interstitial Cl in non-crystalline In-Zn oxide of metal ratio In:Zn = 2:1, site where the -1 charge state is a chloride anion, Cl coordinated to one Zn at 2.51 Å and two In at 2.63 and 2.71 Å, EF at the conduction band edge, with respect to 1/2 Cl2 by HSE06 (relaxed in HSE06) (remark: a learned potential made the glass; not checked against measurements; one site in one model; the glass itself moved as HSE06 relaxed it) -> formation energy in charge state -1 -0.35 eV